Simulation summary

C40 TiSi₂
functional: r2SCAN
phonon-limited resistivity at 300 K along the best direction in r2SCAN, with any correction for spin-orbit coupling: 12.32 μΩ cm

triclinic V₂Ca₂O₇ in P1̄
functional: r2SCAN
formation energy: -3.00 eV/atom

tetragonal InHf in P4/mmm, (101) facet
functional: r2SCAN
surface energy: 1.33 J/m2

rhombohedral Ge₃Te₄ in R3̄m, treated as non-magnetic
functional: r²SCAN+rVV10
density: 6.35 g/cm³
cohesive energy: 3.20 eV/atom
states at Fermi level: 0.589 per eV per atom

Mg2(BO3)F in Pnma, (210) surface
functional: PBEsol
ionization energy: 6.00 eV

orthorhombic SnRhLa₃ in Pnma
functional: r2SCAN
volume: 32.8 Å³/atom

orthorhombic TiSc₂O₅ in Cmcm
functional: r2SCAN
remark: without LO-TO splitting
highest zone-center phonon frequency: 780 cm-1

Sb2TeSe2 in R-3m
functional: AMSET without the carriers' screening of phonons (r²SCAN's bands fitted to HSE06's, with spin-orbit coupling)
mobility of electrons at 300 K by AMSET: 684 cm²/(V s)
peak power factor with electrons at 300 K by AMSET: 15.8 μW/(cm K²)
Seebeck coefficient with 10¹⁹ electrons per cm³ at 300 K by AMSET: -147 μV/K
peak figure of merit with electrons at 300 K for an assumed lattice: 0.28
mobility of electrons at 300 K by AMSET along the second-best axis: 930 cm²/(V s)
rate at which polar phonons scatter electrons in the pure crystal at 300 K: 23.2 per ps

VFe in Fd-3m, (110) surface
functional: r2SCAN
surface energy: 2.49 J/m2

orthorhombic IrGe in Pnma
functional: r²SCAN+rVV10
net magnetic moment: 0.00 μB/atom

monoclinic AlTi₄ in P2₁/m
functional: r2SCAN
volume: 16.9 Å³/atom

monoclinic Cr₂RaO₆ in C2/m
functional: r²SCAN+U
bulk modulus: 47 GPa

hexagonal Al₂Zn₃Ba in P6/mmm
functional: r2SCAN
formation energy: -0.16 eV/atom

C4N6 in Cmce
functional: DD-RSH-CAM
calculated excess of the least direct gap over the band gap by DD-RSH-CAM: 0.00 eV

monoclinic Rh₂Ca₅ in C2/c, (100) facet
functional: r2SCAN
work function: 2.68 eV

orthorhombic In₂Te₂S in Imm2
functional: a photodiode's simulation (drift-diffusion, with HSE06's gap and AMSET on r²SCAN's bands)
photodiode bandwidth: 32.66 GHz
bandwidth-efficiency product: 32.664 GHz
saturation current density: 4671.1 A/cm²
quantum efficiency at 405 nm: 100 %